Simulation summary

r2SCAN gives c-indium oxide (-2% biaxial strain in the (001) plane) (remark: doubtful) a mh* (harmonic average over directions) of 3.175 m_e. PBE+D3(BJ) predicts that monoclinic Ga5InSe4S2 (Cm) has a calculated smallest direct gap of 0.898 eV. PET-MAD-S 1.6 (machine-learned potential) gives KAuBr2 (P-3m1) a wavenumber of the lowest-lying optical phonon at the Brillouin zone centre (negative if imaginary) of -27.82 cm-1. HSE06 gives tetragonal zirconium germanate (ZrGeO4) (P4/nbm) a calculated smallest direct gap of 5.436 eV.